DFT results

Task: estimate the MS-B86bl result for HfRuGe (P-6m2).
Answer: N(E) within ~0.4 eV of E<sub>F</sub> 0.635 states/eV per atom

Task: estimate the SevenNet-l3i5 (machine-learned potential) result for ordered InSe<sub>0.5</sub>S<sub>0.5</sub> (P2/m, #10) (superlattice with 1/1 periodicity) (remark: doubtful: it relaxed to a cell whose proportions differ from the given one's by over 8%).
Answer: enthalpy of formation -0.49 eV/atom

Task: estimate the DFT (LDA) result for NbSe<sub>2</sub>H (R3m, #160).
Answer: m<sub>e</sub>* 0.52 m0

Task: estimate the DFT-r2SCAN result for Zn2Cd2SSeTe2 (No. 5) (superlattice, 1/1 stacking).
Answer: average volume per atom 27.6 Å^3/atom

Task: estimate the OFR2 result for Zn2Si (Fm-3m).
Answer: enthalpy of formation 0.12 eV/atom

Q: What does DFT-HSE06 give for Cr<sub>5</sub>Ge (Cmmm, #65)?
A: The theoretical E<sub>g</sub> is 0.00 eV.

Task: estimate the optB88-vdW result for Rb<sub>2</sub>Pt<sub>3</sub>Se<sub>2</sub>S<sub>2</sub> (Fmm2, #42) (superlattice with 1/1 periodicity).
Answer: average volume per atom 25.7 Å^3/atom

Q: What does PET-MAD-S 1.6 (machine-learned potential) give for Mg3ZnS2Te2 (Pmm2)?
A: The enthalpy of formation is -1.18 eV/atom.